CaSn2S3 (calcium tin sulfide) (P-3m1, No. 164), 4.5 GPa / GGA-PBEsol / median photon energy hν for optical transitions: 3.093 eV
Ra2SH2 (I4/mmm, No. 139) / LAK / median photon energy hν for optical transitions: 6.723 eV
Pb2ZnWO6 (I4/m) / GAM / median photon energy hν for optical transitions: 5.217 eV
KInC2O6 (R-3, No. 148) / mBJ / median photon energy hν for optical transitions: 15.29 eV
AgAlSe2 (silver aluminum selenide) (P-4m2, No. 115), biaxial ε∥ = +3%, (001) plane / TASK / median photon energy hν for optical transitions: 7.139 eV
MgCd3SeTe3 (P3m1, No. 156), biaxial ε∥ = -3.6%, (0001) plane / GGA-PBEsol / median photon energy hν for optical transitions: 4.381 eV / strain energy: 19.88 meV per atom / ⟨σ∥⟩ (tension positive): -2.700 GPa
In2AlBP4 (Amm2, No. 38) / mTASK / median photon energy hν for optical transitions: 5.554 eV
In2SnF4 (indium tin fluoride) (I4/mmm, No. 139), using the In2PbF4 cell parameters / r2SCAN+rVV10 / median photon energy hν for optical transitions: 3.794 eV